Calculated properties

[r2SCAN+rVV10] Ag2MgInTe4 (silver magnesium indium telluride) in I-4, no. 82: bare conduction-electron plasma energy Ep = 2.48 eV, lowest plasmon energy ħω_pl = 12.72 eV, solar absorptance αs (opaque) = 74 %, T_vis of a 10 nm film = 70 %, width of the energy range where the principal components of Re ε differ in sign = 0.00 eV, mean imaginary dielectric constant ε₂ due to interband transitions at wavelengths of 800 to 2500 nm = 4.8
[DFT-r2SCAN] SrAu4ZnAl2 in R-3m: bare conduction-electron plasma energy Ep = 5.82 eV, smallest eigenvalue of the unscreened plasma frequency tensor = 3.27 eV, lowest plasmon energy ħω_pl = 11.59 eV, −ε1/ε2 at 633 nm = 0.44, solar absorptance αs (opaque) = 28 %, T_vis of a 10 nm film = 23 %
[DFT-r2SCAN] Nb2Ru5ZnB2 (niobium ruthenium zinc boride) in P4/mbm, no. 127: bare conduction-electron plasma energy Ep = 3.77 eV, smallest eigenvalue of the unscreened plasma frequency tensor = 2.46 eV, lowest plasmon energy ħω_pl = 15.06 eV, solar absorptance αs (opaque) = 44 %, T_vis of a 10 nm film = 15 %, width of the energy range where the principal components of Re ε differ in sign = 0.00 eV
[DFT-r2SCAN] intermetallic NbNiIrGa in I-4m2, no. 119: bare conduction-electron plasma energy Ep = 1.82 eV, smallest eigenvalue of the unscreened plasma frequency tensor = 1.70 eV, lowest plasmon energy ħω_pl = 16.09 eV, solar absorptance αs (opaque) = 44 %, T_vis of a 10 nm film = 17 %, width of the energy range where the principal components of Re ε differ in sign = 0.00 eV
[DFT-r2SCAN] Ca3Co2Ge7 in Cmmm: bare conduction-electron plasma energy Ep = 3.76 eV, smallest eigenvalue of the unscreened plasma frequency tensor = 2.18 eV, lowest plasmon energy ħω_pl = 15.94 eV, −ε1/ε2 at 633 nm = 0.01, solar absorptance αs (opaque) = 41 %, T_vis of a 10 nm film = 28 %
[r2SCAN+rVV10] Ca4P (calcium phosphide) in Pm-3m, no. 221: bare conduction-electron plasma energy Ep = 1.53 eV, lowest plasmon energy ħω_pl = 6.74 eV, solar absorptance αs (opaque) = 54 %, T_vis of a 10 nm film = 55 %, mean imaginary dielectric constant ε₂ due to interband transitions at wavelengths of 800 to 2500 nm = 21
[DFT-r2SCAN] intermetallic VFeRuIr in Pmmm, no. 47: bare conduction-electron plasma energy Ep = 4.48 eV, smallest eigenvalue of the unscreened plasma frequency tensor = 3.99 eV, solar absorptance αs (opaque) = 33 %, T_vis of a 10 nm film = 9 %, width of the energy range where the principal components of Re ε differ in sign = 0.00 eV, mean imaginary dielectric constant ε₂ due to interband transitions at wavelengths of 800 to 2500 nm = 57
[DFT-r2SCAN] intermetallic Ti2Ir3Ga2 in R-3m, no. 166: bare conduction-electron plasma energy Ep = 3.62 eV, smallest eigenvalue of the unscreened plasma frequency tensor = 3.31 eV, lowest plasmon energy ħω_pl = 14.31 eV, solar absorptance αs (opaque) = 51 %, T_vis of a 10 nm film = 24 %, width of the energy range where the principal components of Re ε differ in sign = 0.00 eV
[DFT-r2SCAN] intermetallic W2Ni5Ir2 in P-1, no. 2: bare conduction-electron plasma energy Ep = 3.04 eV, smallest eigenvalue of the unscreened plasma frequency tensor = 2.80 eV, solar absorptance αs (opaque) = 35 %, T_vis of a 10 nm film = 13 %, width of the energy range where the principal components of Re ε differ in sign = 0.00 eV, mean imaginary dielectric constant ε₂ due to interband transitions at wavelengths of 800 to 2500 nm = 66
[DFT-r2SCAN] intermetallic SrCuGa3 in Cmcm, no. 63: bare conduction-electron plasma energy Ep = 5.75 eV, smallest eigenvalue of the unscreened plasma frequency tensor = 5.20 eV, lowest plasmon energy ħω_pl = 12.77 eV, −ε1/ε2 at 633 nm = 0.71, solar absorptance αs (opaque) = 34 %, T_vis of a 10 nm film = 32 %
[DFT-r2SCAN] intermetallic RhCuZnGa in Pmmm, no. 47: bare conduction-electron plasma energy Ep = 6.38 eV, smallest eigenvalue of the unscreened plasma frequency tensor = 5.70 eV, lowest plasmon energy ħω_pl = 16.46 eV, −ε1/ε2 at 633 nm = 0.62, solar absorptance αs (opaque) = 37 %, T_vis of a 10 nm film = 48 %
[DFT-r2SCAN] Ta5Mo4Cr in P4/mmm: bare conduction-electron plasma energy Ep = 6.79 eV, smallest eigenvalue of the unscreened plasma frequency tensor = 5.88 eV, lowest plasmon energy ħω_pl = 14.94 eV, −ε1/ε2 at 633 nm = 0.08, solar absorptance αs (opaque) = 35 %, T_vis of a 10 nm film = 25 %
[DFT-r2SCAN] CaAu3Ge2 in C2/m: bare conduction-electron plasma energy Ep = 4.43 eV, smallest eigenvalue of the unscreened plasma frequency tensor = 3.53 eV, lowest plasmon energy ħω_pl = 12.47 eV, −ε1/ε2 at 633 nm = 0.11, solar absorptance αs (opaque) = 38 %, T_vis of a 10 nm film = 20 %
[DFT-r2SCAN] intermetallic MgAg6In2 in P4_2/mnm, no. 136: bare conduction-electron plasma energy Ep = 7.16 eV, smallest eigenvalue of the unscreened plasma frequency tensor = 7.05 eV, lowest plasmon energy ħω_pl = 8.75 eV, −ε1/ε2 at 633 nm = 1.1, solar absorptance αs (opaque) = 20 %, T_vis of a 10 nm film = 26 %
[DFT-r2SCAN] SrRuZnP (strontium ruthenium zinc phosphide) in P4/nmm, no. 129: bare conduction-electron plasma energy Ep = 4.31 eV, smallest eigenvalue of the unscreened plasma frequency tensor = 1.55 eV, lowest plasmon energy ħω_pl = 4.71 eV, spectral width of the transmission window above the plasmon = 0.00 eV, −ε1/ε2 at 633 nm = 0.23, solar absorptance αs (opaque) = 45 %
[DFT-r2SCAN] Li2PdH5 (lithium palladium hydride) in Cmcm, no. 63: bare conduction-electron plasma energy Ep = 4.13 eV, smallest eigenvalue of the unscreened plasma frequency tensor = 0.38 eV, lowest plasmon energy ħω_pl = 3.97 eV, spectral width of the transmission window above the plasmon = 0.75 eV, −ε1/ε2 at 633 nm = 0.04, solar absorptance αs (opaque) = 59 %
[DFT-r2SCAN] intermetallic Sc2Au8Al in Immm, no. 71: bare conduction-electron plasma energy Ep = 4.61 eV, smallest eigenvalue of the unscreened plasma frequency tensor = 2.92 eV, lowest plasmon energy ħω_pl = 11.53 eV, −ε1/ε2 at 633 nm = 0.22, solar absorptance αs (opaque) = 37 %, T_vis of a 10 nm film = 23 %
[DFT-r2SCAN] Pt2CuGe (platinum copper germanide) in P4/mmm, no. 123: bare conduction-electron plasma energy Ep = 6.08 eV, smallest eigenvalue of the unscreened plasma frequency tensor = 5.04 eV, lowest plasmon energy ħω_pl = 15.72 eV, solar absorptance αs (opaque) = 43 %, T_vis of a 10 nm film = 23 %, width of the energy range where the principal components of Re ε differ in sign = 0.00 eV
[DFT-r2SCAN] SrLaAg10 in Pmmm: bare conduction-electron plasma energy Ep = 4.63 eV, smallest eigenvalue of the unscreened plasma frequency tensor = 3.42 eV, lowest plasmon energy ħω_pl = 7.94 eV, −ε1/ε2 at 633 nm = 1.2, solar absorptance αs (opaque) = 26 %, T_vis of a 10 nm film = 44 %
[DFT-r2SCAN] Sr5Ag5Zn2 in C2/m: bare conduction-electron plasma energy Ep = 3.50 eV, smallest eigenvalue of the unscreened plasma frequency tensor = 3.32 eV, lowest plasmon energy ħω_pl = 4.52 eV, spectral width of the transmission window above the plasmon = 0.00 eV, −ε1/ε2 at 633 nm = 0.98, solar absorptance αs (opaque) = 31 %
[DFT-r2SCAN] intermetallic Ti5Ta5Mo2 in C2/m, no. 12: bare conduction-electron plasma energy Ep = 3.82 eV, smallest eigenvalue of the unscreened plasma frequency tensor = 3.55 eV, lowest plasmon energy ħω_pl = 10.23 eV, −ε1/ε2 at 633 nm = 0.28, solar absorptance αs (opaque) = 36 %, T_vis of a 10 nm film = 29 %
[DFT-r2SCAN] Fe3Pd2Pt in Cmmm: bare conduction-electron plasma energy Ep = 6.40 eV, smallest eigenvalue of the unscreened plasma frequency tensor = 6.23 eV, −ε1/ε2 at 633 nm = 0.28, solar absorptance αs (opaque) = 36 %, T_vis of a 10 nm film = 19 %, width of the energy range where the principal components of Re ε differ in sign = 0.00 eV
[DFT-r2SCAN] intermetallic MgNiGa2 in Cmcm, no. 63: bare conduction-electron plasma energy Ep = 6.01 eV, smallest eigenvalue of the unscreened plasma frequency tensor = 4.58 eV, lowest plasmon energy ħω_pl = 14.58 eV, solar absorptance αs (opaque) = 35 %, T_vis of a 10 nm film = 24 %, width of the energy range where the principal components of Re ε differ in sign = 0.00 eV
[DFT-r2SCAN] Sr2Pt4Ga3As (strontium platinum gallium arsenide) in P-4m2, no. 115: bare conduction-electron plasma energy Ep = 4.26 eV, smallest eigenvalue of the unscreened plasma frequency tensor = 2.29 eV, lowest plasmon energy ħω_pl = 12.38 eV, −ε1/ε2 at 633 nm = 0.70, solar absorptance αs (opaque) = 36 %, T_vis of a 10 nm film = 33 %